Simulation summary

CdCu2Se3SiTe [Cm, #8], species: Se, start: crystal; r2SCAN+rVV10; theoretical mass loss on complete release of Se 37.5 %